First-principles data

orthorhombic Rh1 Si1 Ti1 (Pnma), Cu as a dilute alloying solute by DFT-r2SCAN → solution energy of Cu relative to its pure element -0.12 eV, solution energy of Cu at the solubility limit 0.00 eV, change in supercell volume due to one Cu atom -2.0 Å3, change in heat of solution ΔH_sol on going from the elemental reference to saturation 0.12 eV
orthorhombic beryllium silicon nitride (Pna2_1) by DFT-HSE06 → calculated band gap Eg 6.49 eV
monoclinic Co5 Na2 O10 (P2_1/m) by r2SCAN+U+rVV10 → average volume per atom 11.0 A^3/atom
Mg7Al22O40 (C2) by DFT-r2SCAN → shear modulus 106 GPa, elastic modulus 268 GPa
orthorhombic Hg3 Ni1 (Cmme) by DFT-r2SCAN → K0 74 GPa
orthorhombic Cs2 Mn1 Se2 (Pccm) by r2SCAN+rVV10 → max. atomic moment 4.19 μB, magnetisation μ0M 0.00 T, energetic preference for ferromagnetism over the lowest-lying alternative ordering -128 meV per magnetic atom
tetragonal As2 Fe4 Si1 (I4/mcm) by DFT-r2SCAN → net magnetization 1.28 μB per atom
Nb3Sb2Te5 (I-43m), interstitial H by the study of a defect (r2SCAN+rVV10, against HSE06's band edges) → defect formation energy for a midgap Fermi level, minimized over the allowed atomic chemical potentials 1.51 eV, defect formation energy of interstitial hydrogen in the +1 charge state for EF at the top of the valence band 0.88 eV
trigonal Mg2 Ni2 O9 Ta2 (P-3c1), gap: HSE06, wavelength: 589, thickness: 500 by r2SCAN+U with independent particles and HSE06's gap → polarization anisotropy of the absorption onset 0.08 eV, optical absorption coefficient α at 589 nm 0.00 per μm, maximum theoretical power conversion efficiency (PCE) of a solar absorber layer 500 nm thick 0.0 %, ε∞ (IPA) 4.03, Abbe number Vd 36.6
CaPbCu6Al8O24 (Pm-3), (201) surface by DFT-r2SCAN (remark: may be polar) → surface formation energy 1.68 J m⁻²
orthorhombic As1 Bi1 Ca1 O6 Zn1(011) surface (Pnma) by DFT-r2SCAN → surface formation energy 0.81 J m⁻²
orthorhombic Pb3 S1 Se2 (Pnma) by r2SCAN+rVV10 → formation energy -0.67 eV/atom
GeTe3 (P-3m1) by r2SCAN+rVV10 → K0 56 GPa
orthorhombic Mn4 Nb2 Si5(011) surface (Ibam) by RPBE → E_ads(H) from RPBE -0.66 eV, E_ads(N) from RPBE -1.12 eV, hydrogen adsorption energy minus nitrogen adsorption energy calculated with the RPBE functional 0.45 eV
tetragonal Ca1 Ge1 Ni1 (P4/nmm) by DFT-r2SCAN → shear modulus 38 GPa, elastic modulus 95 GPa
triclinic Cr3 O16 Ti2 W1 (P-1) by r2SCAN+rVV10 → K0 35 GPa
hexagonal Ag3 Cd1 K2 (P6_3/mmc) by r2SCAN+rVV10 → ρ 5.80 g/cm3, decomposition energy ΔEd (compound minus competing phases) 72 meV per atom, energy of cohesion 2.08 eV/atom, total DOS at the Fermi energy 0.39 per eV per atom
cubic In1 Ni1 Sn1 (F-43m) by DFT-r2SCAN → average volume per atom 19.6 A^3/atom
Ni3AuN (Pm-3m) by DFT-r2SCAN → formation energy -0.04 eV/atom
orthorhombic Ac2 Au1 (Pnma) by DFT-r2SCAN → calculated band gap Eg 0.00 eV
YAgSb2 (P4/nmm) by DFT-r2SCAN → K0 70 GPa
NiPt3Si4 (Pm) by DFT-PBEsol → average volume per atom 14.1 A^3/atom
orthorhombic Ga1 Ir2 O6 (Cmmm) by DFT-r2SCAN → shear modulus 108 GPa, elastic modulus 284 GPa
monoclinic Be1 Cu1 Ga1 Se3(100) surface (P2_1), slab: large by the study of adsorption in HSE06+D4 (starting from r2SCAN+rVV10's structures) → CO adsorption energy (HSE06+D4) -0.70 eV